Computed values

D019 Ir3W; DFT-PBEsol; density 22.09 g/cm³; states at Fermi level 0.50 per eV per atom
CaAl2Si2-type As2BaCd2 (P-3m1, No. 164); an optimally tuned hybrid (PBE-based); tuned share of exact exchange at short range 23.5 %; spread of the Wannier function that it's tuned on 4.23 Å²
FeS6Ta2 (P1, No. 1); r2SCAN+U+rVV10; bulk modulus 39 GPa
S2Sc2Te (Fddd, No. 70); DFT-r2SCAN; volume 24.4 Å³/atom
Al9Mn3Si (P63/mmc, No. 194); DFT-r2SCAN; elongation of the equilibrium shape 1.06; flatness of the equilibrium shape 1; share of the equilibrium shape on its main form of face 31 %; mean surface energy of the equilibrium shape 1.471 J/m²; formation energy of a 5 nm particle -0.073 eV per atom; sphericity of the equilibrium shape 0.97
Fe2Ir (Cmcm, No. 63); DFT-r2SCAN; largest atomic moment 3.21 μB; magnetisation 2.09 T; size of the spin polarisation at Fermi level 31 %; lead of parallel spins over the best other order 77 meV per magnetic atom
(001)-oriented Cu5La2Pd5 surface (Cmmm, No. 65); DFT-r2SCAN; surface energy 1.51 J/m2
AsInO3 (R3m, No. 160); HSE06+D3; calculated least direct gap 5.29 eV; calculated band gap with spin-orbit coupling 4.54 eV; density 5.21 g/cm³; energy above competing phases 48 meV/atom
Cr7Nb6 (R-3m, No. 166); DFT-r2SCAN; volume 14.8 Å³/atom
(111)-oriented Au3Sb4Sm3 surface (I-43d, No. 220); DFT-r2SCAN; surface energy 0.99 J/m2
Ge3Mn4Ru (P-31m, No. 162); DFT-r2SCAN; energy of the cheapest swap of two unlike atoms 0.36 eV
AsMg3Rh4 (Im-3m, No. 229); DFT-r2SCAN; formation energy -0.59 eV/atom
CoPdGe2 (Pmc21), (011) surface; DFT-r2SCAN; surface energy 1.53 J/m2
V6IrGa (Pm-3), neutral V vacancy, V-rich; DFT-r2SCAN; formation energy 2.82 eV
CuGa2Ta (P4/mmm, No. 123); DFT-r2SCAN; shear modulus 85 GPa; Young's modulus 218 GPa
tungsten digermanide (Pnma, No. 62); DFT-r2SCAN; bulk modulus 185 GPa
Sc3FeC4 (Immm), interstitial He; DFT-r2SCAN (remark: in a cell of 32 atoms); binding energy of one added He atom -2.01 eV; volume that one added He atom takes up 3.4 Å³
bismuth copper oxyselenide (P4/nmm, No. 129), substitutional Ni on the Cu site; the study of a defect (r2SCAN, against HSE06's band edges); defect's formation energy in mid-gap, under the growth that favours it 0.47 eV
Ca2Mn3O8 (C2/m, No. 12); r2SCAN+U; shear modulus 65 GPa; Young's modulus 169 GPa
Li2O14P4Sn3 (P-1, No. 2); DFT-HSE06; volume 15.0 Å³/atom
(101)-oriented Ag2CuSbTe4 surface (I-42m, No. 121); DFT-r2SCAN; surface energy 0.22 J/m2
(11-21)-oriented Pd5Sc surface (P6/mmm, No. 191); DFT-r2SCAN (remark: perhaps lowered by a distortion); surface energy 0.90 J/m2
(01-12)-oriented BaMg7O12Zn4 surface (P3m1, No. 156); DFT-r2SCAN; surface energy 0.59 J/m2
Bi4C3Sc10 (I4/mmm, No. 139); DFT-r2SCAN; formation energy -0.79 eV/atom